{"compound": "a-WO₃ (4.1 OH/nm², model of W native oxide) vs. a-SiO₂ (4.1 OH/nm²)", "system": "initial uptake of MoCl5 after the inhibitor bis(dimethylamino)dimethylsilane (100 Pa; a layer with a one-molecule gap in each cell wherever it stays), precursor at 10 Pa", "method": "transition-state theory on rev-vdW-DF2//r²SCAN+rVV10 (no better than guessing on published processes)", "remark": "this method missed its lab check on sticking probabilities; first steps on ideal surfaces, not a film's selectivity; one patch of a glass that a learned potential made; the slab has a lower form; this approach missed its lab check on selectivity; uptake on oxidised W is rough", "lg of the uptake rate on surface-oxidised W relative to that on SiO₂, at 250 °C": 6.9}